Calculated properties

zinc-blende ZnS [F-43m], Ni migration by the interstitial mechanism, path: the lowest for long-range travel, charge 0 / r2SCAN (remark: not checked against measurements) / lowest principal value of the saddle's elastic dipole less the ground state's orientation average (positive if it expands the crystal) -1.9 eV / middle principal value of the saddle's elastic dipole less the ground state's orientation average (positive if it expands the crystal) -1.8 eV / highest principal value of the saddle's elastic dipole less the ground state's orientation average (positive if it expands the crystal) 4.3 eV
3C-SiC [F-43m], Sn migration by the vacancy mechanism, path: the lowest for long-range travel, on Si's site, paired with a vacancy of Si, charge +1 / DD-r2SCAN (remark: not checked against measurements) / lowest principal value of the saddle's elastic dipole less the ground state's orientation average (positive if it expands the crystal) 5.8 eV / middle principal value of the saddle's elastic dipole less the ground state's orientation average (positive if it expands the crystal) 15.5 eV / highest principal value of the saddle's elastic dipole less the ground state's orientation average (positive if it expands the crystal) 35.9 eV